With RS-DDH, we obtain for rhombohedral ThOHBr (R3̄m, #166) a calculated band gap of 5.19 eV. With r²SCAN, we obtain for tetragonal Ta₈Ge₃C (P422, #89) a calculated band gap of 0.00 eV. Calculations on orthorhombic SiC (Imm2, #44) with HSE03 yield a calculated band gap of 1.04 eV. As measured, SiC (3C) has a band gap of 2.3 eV (indirect; same value listed for 0 K and room temperature). With r2SCAN+D3(BJ)+SOC, we obtain for ZrIrBi (F-43m) a calculated band gap of 0.54 eV. With DD-r2SCANH, we obtain for triclinic SnPbAuBr₇ (P1, #1) a calculated band gap of 2.16 eV. With evGW0@PBEsol, we obtain for tetragonal SrLa₂Se₂F₄ (I4/mmm, #139) (constrained to the SrLa₂S₂F₄ lattice) a calculated band gap of 2.98 eV. Calculations on ScTaN2O (Pmc21) with GGA-PBEsol yield a calculated band gap of 1.29 eV. Calculations on CsZnBiBr6 (P312) with HSE yield a calculated band gap of 4.28 eV.